DFT results

Task: estimate the r²SCAN result for IrNi in R3̄m, #166.
Answer: ε1 at 633 nm -16 and imaginary permittivity ε″ at 633 nm 28

Q: What does r²SCAN give for Bi₃InZr₅ in P6₃/mcm, #193?
A: The ε1 at 633 nm is -1.8 and the imaginary permittivity ε″ at 633 nm is 20.

Q: What does r²SCAN give for Zr2Ga2Al in P4/mbm?
A: The ε1 at 633 nm is 6.5 and the imaginary permittivity ε″ at 633 nm is 22.

Q: What does r²SCAN give for AuGa₃Hf₄ in Pmm2, #25?
A: The ε1 at 633 nm is -2.5 and the imaginary permittivity ε″ at 633 nm is 15.